DFT results

HfSe2S (P21/m) by r2SCAN meta-GGA => energy to give off solid Se -0.02 eV per Se atom, mass that the first step gives off as Se 21.4 %
Cd4TeSe3 (Pmm2) by r²SCAN+rVV10 => energy to give off solid Se 1.43 eV per Se atom
Cu1 Ga1 S1 Se1 (#24) by r2SCAN meta-GGA (remark: the crystal is unstable) => energy to give off solid Se 0.85 eV per Se atom
Cu2 Se2 Sn1 Te2 Zn1 (#5) by HSEsol (remark: the crystal is unstable) => energy to give off solid Se 0.47 eV per Se atom
Ge1 Hg1 K2 Se4 (#121) by r2SCAN meta-GGA => energy to give off solid Se 0.56 eV per Se atom, mass that the first step gives off as Se 17.8 %
K1 Se3 Tl1 (#14) by r2SCAN meta-GGA (remark: the crystal is unstable) => energy to give off solid Se -0.22 eV per Se atom
Cd1 Cu2 Se3 Sn1 Te1 (#8) by HSEsol (remark: the crystal is unstable) => energy to give off solid Se 0.602 eV per Se atom